Relaxed structures from a DFT study of one Ne atom on free-standing pristine monolayer 1H-MoTe2

They can include metastable forms, forms that only their symmetry keeps from distorting, and reference structures, such as a clean host or a free molecule. Many lattices were held, and may come from another functional. Learned potentials proposed many of the starting structures, and made any amorphous part.

A sheet (21 Mo, 1 Ne and 42 Te atoms), relaxed in r2SCAN+rVV10:
64
Lattice="15.9507 3.0697 0 -10.6338 12.2789 0 0 0 18" pbc="T T F"
Te 1.771 1.02 5.586
Te -0.001 4.09 5.585
Te 3.543 4.09 5.585
Te 7.088 4.091 5.585
Te 10.633 4.091 5.585
Te 14.178 4.09 5.585
Te -5.318 7.16 5.585
Te -1.773 7.16 5.585
Te 1.771 7.16 5.584
Te 5.316 7.16 5.585
Te 8.86 7.16 5.585
Te 12.405 7.161 5.585
Te -7.091 10.23 5.585
Te -3.546 10.23 5.584
Te 0 10.23 5.584
Te 3.544 10.23 5.585
Te 7.088 10.23 5.584
Te -5.318 13.3 5.585
Te -1.773 13.3 5.585
Te 1.771 13.3 5.585
Te 5.317 13.3 5.585
Mo -0.001 2.044 7.38
Mo 3.543 2.043 7.38
Mo 7.088 2.044 7.379
Mo -1.773 5.114 7.379
Mo 1.771 5.114 7.379
Mo 5.316 5.114 7.379
Mo 8.861 5.114 7.379
Mo 12.405 5.114 7.379
Mo -3.546 8.184 7.379
Mo -0.001 8.184 7.379
Mo 3.543 8.184 7.379
Mo 7.088 8.184 7.379
Mo 10.633 8.184 7.379
Mo -8.862 11.253 7.38
Mo -5.318 11.253 7.379
Mo -1.773 11.253 7.379
Mo 1.772 11.254 7.379
Mo 5.316 11.253 7.379
Mo 8.86 11.253 7.379
Mo -0.001 14.323 7.379
Mo 3.544 14.323 7.379
Te 1.771 1.021 9.175
Te -0.001 4.091 9.173
Te 3.543 4.09 9.173
Te 7.088 4.091 9.173
Te 10.633 4.091 9.173
Te 14.178 4.09 9.173
Te -5.318 7.16 9.173
Te -1.773 7.161 9.173
Te 1.771 7.161 9.173
Te 5.316 7.161 9.173
Te 8.86 7.16 9.173
Te 12.405 7.161 9.173
Te -7.089 10.229 9.173
Te -3.546 10.23 9.173
Te -0.001 10.23 9.173
Te 3.544 10.23 9.173
Te 7.088 10.23 9.173
Te -5.318 13.299 9.173
Te -1.773 13.3 9.173
Te 1.771 13.3 9.173
Te 5.315 13.299 9.173
Ne -8.84 11.053 12.416

A sheet (21 Mo, 1 Ne and 42 Te atoms), relaxed in r2SCAN+rVV10:
64
Lattice="15.9507 3.0697 0 -10.6338 12.2789 0 0 0 18" pbc="T T F"
Te 1.773 1.023 5.62
Te 5.318 1.023 5.62
Te -3.544 4.093 5.62
Te 0.001 4.093 5.62
Te 3.545 4.093 5.62
Te 7.09 4.093 5.62
Te 10.634 4.093 5.62
Te 14.179 4.093 5.62
Te -5.316 7.163 5.621
Te -1.772 7.162 5.621
Te 1.773 7.163 5.621
Te 5.318 7.163 5.621
Te 8.862 7.162 5.621
Te -7.089 10.232 5.62
Te -3.544 10.232 5.621
Te 0.001 10.232 5.621
Te 3.545 10.232 5.62
Te 7.09 10.232 5.62
Te -1.772 13.302 5.621
Te 1.773 13.302 5.62
Te 5.318 13.302 5.62
Mo 0.001 2.047 7.414
Mo 3.546 2.047 7.414
Mo 7.09 2.047 7.414
Mo 10.634 2.047 7.415
Mo -1.772 5.116 7.415
Mo 1.773 5.116 7.415
Mo 5.317 5.116 7.415
Mo 8.862 5.116 7.415
Mo 12.406 5.116 7.414
Mo -7.089 8.186 7.415
Mo -3.544 8.186 7.415
Mo 0 8.186 7.415
Mo 3.545 8.186 7.415
Mo 7.09 8.186 7.415
Mo 10.634 8.186 7.415
Mo -8.861 11.255 7.414
Mo -5.317 11.256 7.415
Mo -1.772 11.255 7.415
Mo 1.773 11.256 7.415
Mo 5.317 11.255 7.414
Mo 3.545 14.325 7.415
Te 1.774 1.024 9.208
Te 5.317 1.023 9.209
Te -3.544 4.093 9.209
Te 0.001 4.093 9.209
Te 3.545 4.093 9.209
Te 7.09 4.093 9.209
Te 10.635 4.093 9.209
Te 14.178 4.093 9.208
Te -5.316 7.163 9.209
Te -1.772 7.162 9.209
Te 1.773 7.163 9.209
Te 5.318 7.163 9.209
Te 8.862 7.162 9.209
Te -7.089 10.232 9.209
Te -3.544 10.233 9.209
Te 0.001 10.232 9.209
Te 3.545 10.232 9.209
Te 7.089 10.233 9.209
Te -1.772 13.302 9.209
Te 1.773 13.302 9.209
Te 5.318 13.301 9.208
Ne 5.307 15.344 12.38

A sheet (21 Mo, 1 Ne and 42 Te atoms), relaxed in r2SCAN+rVV10:
64
Lattice="15.9507 3.0697 0 -10.6338 12.2789 0 0 0 18" pbc="T T F"
Te -0.004 4.186 7.136
Te -6.993 10.182 7.127
Te 1.679 13.245 7.127
Te 1.869 1.085 7.214
Te -3.554 4.116 7.202
Te 3.553 4.13 7.202
Te 7.072 4.093 7.205
Te 10.594 4.079 7.201
Te 14.076 4.146 7.216
Te -5.306 7.154 7.203
Te -1.776 7.17 7.206
Te 1.774 7.173 7.205
Te 5.325 7.182 7.207
Te 8.868 7.151 7.206
Te -3.526 10.226 7.205
Te -0.008 10.215 7.205
Te 3.527 10.219 7.204
Te 7.117 10.215 7.204
Te 5.322 13.21 7.23
Te -5.289 13.292 7.198
Te -1.785 13.294 7.203
Ne -0.001 0.036 8.996
Mo 7.091 2.04 8.999
Mo 3.632 2.099 8.998
Mo -0.005 2.292 8.998
Mo -1.752 5.126 9.001
Mo 1.745 5.129 9
Mo 5.313 5.143 9
Mo 8.841 5.101 9
Mo 12.312 5.158 8.999
Mo -7.057 8.2 9.001
Mo -3.544 8.184 9.002
Mo -0.002 8.179 9.002
Mo 3.536 8.186 9.002
Mo 7.113 8.182 9.002
Mo 10.636 8.192 9.001
Mo -8.613 11.132 8.999
Mo -5.305 11.229 8.999
Mo -1.766 11.25 9.001
Mo 5.323 11.164 9.002
Mo 1.743 11.262 9.001
Mo 3.301 14.191 8.999
Mo -0.007 14.294 9
Te 1.868 1.086 10.781
Te -3.554 4.114 10.799
Te 3.554 4.128 10.796
Te 7.072 4.093 10.794
Te 10.595 4.079 10.799
Te 14.078 4.146 10.781
Te -5.306 7.154 10.8
Te -1.777 7.169 10.797
Te 1.773 7.171 10.798
Te 5.325 7.179 10.796
Te 8.868 7.15 10.796
Te -3.527 10.227 10.796
Te -0.008 10.216 10.798
Te 3.527 10.219 10.799
Te 7.117 10.216 10.8
Te 5.322 13.213 10.769
Te -5.29 13.293 10.8
Te -1.785 13.295 10.797
Te -0.004 4.184 10.864
Te -6.993 10.185 10.872
Te 1.68 13.246 10.873

A sheet (21 Mo, 1 Ne and 42 Te atoms), relaxed in r2SCAN+rVV10:
64
Lattice="15.9507 3.0697 0 -10.6338 12.2789 0 0 0 18" pbc="T T F"
Ne -10.629 12.277 5.628
Te 1.773 1.024 8.785
Te 5.317 1.024 8.784
Te -3.545 4.093 8.784
Te 0 4.093 8.783
Te 3.545 4.093 8.784
Te 7.089 4.093 8.784
Te 10.634 4.093 8.784
Te 14.178 4.094 8.785
Te -5.317 7.163 8.783
Te -1.773 7.163 8.783
Te 1.772 7.163 8.783
Te 5.317 7.163 8.784
Te 8.861 7.163 8.784
Te -7.09 10.233 8.783
Te -3.545 10.233 8.783
Te 0 10.233 8.783
Te 3.545 10.232 8.784
Te 7.089 10.233 8.784
Te -1.772 13.302 8.783
Te 1.772 13.303 8.783
Te 5.317 13.302 8.785
Mo 0 2.047 10.578
Mo 3.545 2.047 10.579
Mo 7.089 2.047 10.578
Mo 10.634 2.047 10.577
Mo -1.772 5.116 10.578
Mo 1.772 5.116 10.578
Mo 5.317 5.117 10.578
Mo 8.861 5.116 10.578
Mo 12.406 5.117 10.578
Mo -7.089 8.186 10.578
Mo -3.545 8.186 10.577
Mo 0 8.186 10.577
Mo 3.544 8.186 10.578
Mo 7.089 8.186 10.578
Mo 10.634 8.186 10.578
Mo -8.861 11.256 10.578
Mo -5.317 11.256 10.578
Mo -1.772 11.256 10.577
Mo 1.772 11.256 10.577
Mo 5.317 11.256 10.578
Mo 3.544 14.325 10.578
Te 1.772 1.024 12.372
Te 5.317 1.023 12.372
Te -3.545 4.094 12.372
Te 0 4.093 12.372
Te 3.544 4.093 12.372
Te 7.089 4.093 12.372
Te 10.634 4.093 12.372
Te 14.178 4.093 12.372
Te -5.317 7.163 12.372
Te -1.773 7.163 12.371
Te 1.772 7.163 12.372
Te 5.317 7.163 12.372
Te 8.861 7.163 12.372
Te -7.089 10.232 12.372
Te -3.545 10.233 12.372
Te 0 10.233 12.371
Te 3.544 10.232 12.372
Te 7.089 10.233 12.372
Te -1.772 13.302 12.372
Te 1.772 13.302 12.372
Te 5.317 13.302 12.372
